Simulation summary

[DFT-PBE] FeCo4 [I4/mmm, no. 139], (110) surface, thickness t = 5.3 Å (remark: doubtful): density of states within about 0.2 eV of the Fermi level = 1.226 states/eV per atom
[DFT-PBE] CrMnTe2 [P4/mmm, no. 123], (110) surface, thickness t = 5.7 Å: density of states within about 0.2 eV of the Fermi level = 0.604 states/eV per atom, spin polarisation near the Fermi level = 24.15 %, largest spin moment on one atom = 4.109 μB
[DFT-PBE] IrPtO4 [Cmmm, no. 65], (010) surface, thickness t = 12.9 Å: density of states within about 0.2 eV of the Fermi level = 0.598 states/eV per atom
[r²SCAN+D3(BJ)] LiHg3 [P63/mmc, no. 194]: density of states within about 0.2 eV of the Fermi level = 0.282 states/eV per atom
[r²SCAN+D3(BJ)] Li3Ga2 [R-3m, no. 166]: density of states within about 0.2 eV of the Fermi level = 0.180 states/eV per atom
[DFT (LDA)] alpha-Ti [P63/mmc], (0001) surface, 11.5 Å film: density of states within about 0.2 eV of the Fermi level = 1.365 states/eV per atom
[DFT-PBEsol] AlCu, film, in (11-20) orientation,, around 10 angstroms thick, outermost aluminum swapped out for gallium: density of states within about 0.2 eV of the Fermi level = 0.300 states/eV per atom
[DFT-PBEsol] CuVOTe [P4/nmm, no. 129], (100) surface, thickness t = 3.6 Å (remark: doubtful): density of states within about 0.2 eV of the Fermi level = 0.381 states/eV per atom, spin polarisation near the Fermi level = 84.08 %
[DFT-PBEsol] PdNiSi2 [Pmn21, no. 31], (100) surface, thickness t = 10.2 Å: density of states within about 0.2 eV of the Fermi level = 0.380 states/eV per atom
[DFT-PBE] TiFe3Co2 [Cmmm, no. 65], (100) surface, thickness t = 8.0 Å (remark: doubtful): density of states within about 0.2 eV of the Fermi level = 0.865 states/eV per atom, spin polarisation near the Fermi level = -42.78 %, largest spin moment on one atom = 2.700 μB
[DFT-PBE] NbMo [Cmmm, no. 65], (010) surface, thickness t = 4.5 Å: density of states within about 0.2 eV of the Fermi level = 1.264 states/eV per atom
[optB88-vdW] Hf2Se3Te [Cm] (remark: doubtful): density of states within about 0.2 eV of the Fermi level = 0.104 states/eV per atom
[DFT-PBE] NiFe [Cmmm], (010) surface, 16.1 Å film: density of states within about 0.2 eV of the Fermi level = 0.811 states/eV per atom, spin polarisation near the Fermi level = -67.85 %, largest spin moment on one atom = 2.934 μB
[rev-vdW-DF2] SnCuO2 [Cm, no. 8]: density of states within about 0.2 eV of the Fermi level = 0.303 states/eV per atom
[WC] Cu3Sn [P63/mmc], (0001) surface, 8.6 Å film: density of states within about 0.2 eV of the Fermi level = 0.273 states/eV per atom
[DFT-PBEsol] PtNiAl3 [P3m1, no. 156], (11-20) surface, thickness t = 4.1 Å (remark: doubtful): density of states within about 0.2 eV of the Fermi level = 0.523 states/eV per atom
[DFT-PBEsol] bcc Ta, (001) surface, thickness t = 14.8 Å: density of states within about 0.2 eV of the Fermi level = 0.968 states/eV per atom
[DFT (LDA)] Hf2NbN3 [Cmcm, no. 63], (001) surface, thickness t = 4.5 Å: density of states within about 0.2 eV of the Fermi level = 0.498 states/eV per atom
[DFT-PBEsol] MgZnO2, film, in (010) orientation,, film thickness ca. 11 Å, Miller–Bravais indices {10-10} in the hexagonal parent, Cu substitution at the outermost Mg positions: density of states within about 0.2 eV of the Fermi level = 0.320 states/eV per atom, spin polarisation near the Fermi level = -19.72 %, largest spin moment on one atom = 0.353 μB
[DFT-PBE] KFe2As2 [I4/mmm, no. 139], (101) surface, thickness t = 7.2 Å: density of states within about 0.2 eV of the Fermi level = 0.731 states/eV per atom, spin polarisation near the Fermi level = -49.19 %, largest spin moment on one atom = 2.167 μB
[DFT-PBE] ScVGe4 [F222, no. 22]: density of states within about 0.2 eV of the Fermi level = 0.448 states/eV per atom
[DFT-PBEsol] BaCo2As2 [I4/mmm], (101) surface, 11.1 Å film: density of states within about 0.2 eV of the Fermi level = 0.805 states/eV per atom, spin polarisation near the Fermi level = -14.25 %, largest spin moment on one atom = 0.262 μB
[DFT-PBEsol] NaYBi [I4/mmm], (100) surface, 7.2 Å film: density of states within about 0.2 eV of the Fermi level = 0.896 states/eV per atom
[DFT (r2SCAN)] Li, (110) film, about 10 Å thick, with Na for the outermost Li: density of states within about 0.2 eV of the Fermi level = 0.465 states/eV per atom